Computed values

Crystal, System, Theory, Remark, Defect level (+1/0) above E_V of a-In3GaZn2O8 [eV]
an O vacancy with added N near the interface of amorphous HfO2 on amorphous In3GaZn2O8, 0.0 Å into the amorphous HfO2 from interface 2, hybrid DFT (HSE06), one site in one model; a metastable level; the glass itself may hold the carrier; includes a wider rearrangement of the stack; this method missed its lab check, 2.20